Computed values

## SrEu3O4 in Pm-3m
DFT-r2SCAN results
modulus of elasticity in shear: 65 GPa
Young modulus: 160 GPa

## B2 Co1 Nb1 in Pnma
DFT-r2SCAN results
modulus of elasticity in shear: 184 GPa
Young modulus: 453 GPa

## copper chromium disulfide in R3m
DFT-PBE results
modulus of elasticity in shear: 42 GPa
Young modulus: 108 GPa

## Se2 Ti1 V1 in P$\bar{3}$m1
DFT-r2SCAN results
modulus of elasticity in shear: 51 GPa
Young modulus: 128 GPa

## brownmillerite Sr$_{2}$MnAlO$_{5}$
DFT-r2SCAN results
modulus of elasticity in shear: 64 GPa
Young modulus: 165 GPa

## Pb2 Rb2 S3 in C2/c
r²SCAN+rVV10 results
modulus of elasticity in shear: 11 GPa
Young modulus: 28 GPa

## CsCl-type PdAl
DFT-r2SCAN results
modulus of elasticity in shear: 60 GPa
Young modulus: 161 GPa

## YPt2B in P6222
DFT-r2SCAN results
modulus of elasticity in shear: 54.8 GPa
Young modulus: 149 GPa